amorphous In-Ga-Zn oxide (In:Ga:Zn = 2:1:2), O atom (bonded to 1 In, 1 Ga and 1 Zn; 3.39 Å from the defect) at an O vacancy holding one H (charge +1; as H on metal; the missing O was bonded to 3 In; nearest metals In at 2.1 Å, In at 2.1 Å, In at 2.6 Å, In at 3.3 Å and Zn at 3.5 Å) / r2SCAN meta-GGA (remark: not checked against measurements; a learned potential made the glass; without the cell's charged background, about 0.2 eV higher per unit of positive charge; with the core hole its sign may differ) / initial-state O 1s core-level binding energy shift relative to the O average in the defect-free film 0.43 eV / change in the atom's initial-state O 1s binding energy on introducing the defect 0.02 eV
a-InGaZnO (In:Ga:Zn = 3:2:1), O atom (bonded to 3 In and 1 Ga; 2.49 Å from the defect) at an O vacancy holding one H (charge -1; as H on metal; the missing O was bonded to 2 In and 2 Ga; nearest metals Ga at 2.0 Å, In at 2.1 Å, In at 2.2 Å, Ga at 2.2 Å and In at 3.5 Å) / r2SCAN meta-GGA (remark: not checked against measurements; a learned potential made the glass; metals trap two of the electrons, and in HSE06 such forms are almost never as stable as charge +1; without the cell's charged background, about 0.2 eV higher per unit of positive charge; with the core hole its sign may differ) / initial-state O 1s core-level binding energy shift relative to the O average in the defect-free film 0.25 eV / change in the atom's initial-state O 1s binding energy on introducing the defect 0.16 eV
amorphous InGaZnO4, O atom (bonded to 2 In and 1 Ga; 3.13 Å from the defect) at an O vacancy holding two H (charge +2; as one H on metal and a hydroxyl; the missing O was bonded to 2 Ga and 1 Zn; nearest metals Ga at 2.0 Å, Zn at 2.1 Å, Ga at 2.5 Å, Ga at 3.1 Å and In at 3.4 Å) / r2SCAN meta-GGA (remark: not checked against measurements; a learned potential made the glass; without the cell's charged background, about 0.2 eV higher per unit of positive charge; with the core hole its sign may differ) / initial-state O 1s core-level binding energy shift relative to the O average in the defect-free film 0.13 eV / change in the atom's initial-state O 1s binding energy on introducing the defect 0.15 eV
a-InGaZnO (In:Ga:Zn = 3:1:2), O atom (bonded to 2 In, 1 Ga and 1 Zn; 3.93 Å from the defect) at an O vacancy (charge 0; the missing O was bonded to 2 In, 1 Ga and 1 Zn; nearest metals Ga at 1.5 Å, In at 1.9 Å, Zn at 2.0 Å, In at 2.6 Å and Ga at 3.0 Å) / r2SCAN meta-GGA (remark: not checked against measurements; a learned potential made the glass; with the core hole its sign may differ) / initial-state O 1s core-level binding energy shift relative to the O average in the defect-free film -0.41 eV / change in the atom's initial-state O 1s binding energy on introducing the defect -0.13 eV